With r2SCAN, we obtain for a Ge dangling bond (backed by two Ge and one Si) with B in place of the Ge near the interface of SiO2 on relaxed Si0.25Ge0.75(001) (within Si₀.₂₅Ge₀.₇₅, 0.5 Å from interface no. 2) (remark: one site in one model; not checked against measurements) a passivation reaction energy (negative if exothermic) exchanging atoms with α-rhombohedral B and Ge (Fermi level at mid-gap of Si0.25Ge0.75) of 1.12 eV.